Simulation summary

crystal, system, method, remark, quadrupole coupling C_Q of ¹⁷O [MHz]
amorphous InGaZnO4 (cooled at 270 K/ps), "O atom (bonded to 3 In and 1 Zn; 3.86 Å from the defect) at interstitial H (charge +1; as a hydroxyl; nearest metals Zn at 2.4 Å, Zn at 2.5 Å, Ga at 2.6 Å, In at 2.8 Å and Zn at 2.8 Å)", LAK on r²SCAN geometries, such values missed their lab check; a learned potential made the glass; includes a lasting rearrangement of the glass, 2.16